Simulation summary

formula  symmetry  case  theory  distance from the Fe atom to its nearest neighbour, As (charge 0) [Å]  displacement of the Fe atom from the lattice site (charge 0) [Å]  distance from the Fe atom to its nearest neighbour, As (charge -1) [Å]  displacement of the Fe atom from the lattice site (charge -1) [Å]
ordered In0.75Al0.25As  P-43m, No. 215  Fe incorporated on the In sublattice (Fe(In)), chemically ordered alloy  r²SCAN+rVV10  2.43  0.01  2.44  0.01